crystal & space group & theory & result \\
\hline
CuNiRhO₄ & No. 74 & r2SCAN+U & bulk resistivity times mean free path along the axis where the product is largest 49.2 ×10⁻¹⁶ Ω m²; transport spin polarisation 100 % \\
PaNH2 & Pmmn & r2SCAN shifted to the HSE06 gap & long-wavelength refractive index 3.33; high-frequency dielectric constant ε_∞ 11.1; refractive index at 589 nm 3.44; birefringence in the long-wavelength limit 0.218; optical anisotropy Δn (589 nm) 0.020; photon energy at which the direct absorption coefficient reaches 1 μm⁻¹ 1.05 eV \\